Formula, Space group, System, Functional, Remark, Result
Pd5CaC3, "P-3, #147", -, r2SCAN, -, mass per unit volume 7.95 g cm⁻³; energy relative to competing phases 137 meV per atom; cohesive energy Ec 5.16 eV per atom; DOS(EF) 0.55 per eV per atom
Na3SbTeSe3(12-32) slab, "R3m, #160", -, r2SCAN+rVV10, -, E_surf 0.39 J m-2
Co2BaO4, "Cmc21, #36", -, HSE06, -, calculated electronic band gap 2.82 eV
Mg5Se3, P4/nmm, -, r2SCAN+rVV10, -, atomic volume 21.1 A^3/atom
MnCr2Ge, "P21/m, #11", -, r2SCAN, -, mass per unit volume 6.59 g cm⁻³; energy relative to competing phases 45 meV per atom; cohesive energy Ec 3.56 eV per atom; DOS(EF) 0.03 per eV per atom
NbCrO5, "Pbcm, #57", -, r2SCAN+U+rVV10, -, mass per unit volume 4.71 g cm⁻³; energy relative to competing phases 6 meV per atom
GaNiSc2, "Fm-3m, #225", -, r2SCAN, -, net magnetization 0.00 μ_B/atom
NiCo4, "P21/m, #11", -, "PBEsol+DMFT at 600 K with a fixed double counting, paramagnetic", -, band gap of the paramagnetic state from DMFT 0.0 eV; DMFT mass enhancement 1/Z 2.16; electronic specific heat coefficient γ per formula unit from dynamical mean-field theory 82.5 mJ/(mol K²); maximum root-mean-square z component of the instantaneous local moment in DMFT 1.62 μB; largest long-lived local moment along one axis in paramagnetic DMFT 0.82 μB
Co3Mo2ScGe3(1 0 1) slab, "Imm2, #44", spin-unpolarized, r2SCAN+rVV10, may be polar, E_surf 2.46 J m-2
Sr5BaAs3, "Fmmm, #69", -, r2SCAN, -, formation enthalpy -1.05 eV per atom
CrScS3, "P6322, #182", -, r2SCAN, -, maximum atomic magnetic moment μ_max 2.60 μB; saturation magnetisation μ_0M_s 0.00 T; FM stabilisation energy against the most favourable competing order -103 meV per magnetic atom
AlHTe, "I212121, #24", -, r2SCAN+rVV10, -, mass per unit volume 3.55 g cm⁻³; energy relative to competing phases 148 meV per atom; cohesive energy Ec 3.04 eV per atom
BaC, C2/m, -, r2SCAN, -, net magnetization 0.00 μ_B/atom
PdSi3, "Pmc21, #26", spin-unpolarized, r2SCAN, -, atomic volume 17.8 A^3/atom
PdCoSb2, "P-3m1, #164", -, r2SCAN+rVV10, -, mass per unit volume 9.29 g cm⁻³; energy relative to competing phases 32 meV per atom; cohesive energy Ec 3.99 eV per atom; DOS(EF) 0.47 per eV per atom
Ge2ON2, "Pnma, #62", -, r2SCAN, -, calculated electronic band gap 1.76 eV
SiSe3, "P21/c, #14", -, r2SCAN+rVV10, -, atomic volume 29.2 A^3/atom
Ti2BiO5, "P-1, #2", -, r2SCAN+U+rVV10, -, formation enthalpy -2.73 eV per atom
cubic VBaO3, -, "double counting: following, bands: pbesol, kelvin: 600", "PBEsol+DMFT at 600 K, paramagnetic", -, band gap of the paramagnetic state from DMFT 0.0 eV; DMFT mass enhancement 1/Z 1.70; electronic specific heat coefficient γ per formula unit from dynamical mean-field theory 8.8 mJ/(mol K²); largest long-lived local moment along one axis in paramagnetic DMFT 0.45 μB; maximum root-mean-square z component of the instantaneous local moment in DMFT 1.60 μB
GaBiO3, "Cmc21, #36", -, HSE06, -, calculated direct gap Eg^dir 3.96 eV
Co4Y3CaC4, "P-42m, #111", -, r2SCAN, -, net magnetization 0.00 μ_B/atom
PtCuSe2, "P-3m1, #164", -, r2SCAN+rVV10, -, atomic volume 17.7 A^3/atom
MoLa2O6, "P-3, #147", -, r2SCAN, -, net magnetization 0.00 μ_B/atom
strontium yttrium oxide, "P-6, #174", -, DD-RSH-CAM with spin-orbit coupling, -, "calculated bandgap difference (lowest direct − fundamental, DD-RSH-CAM) 0.01 eV"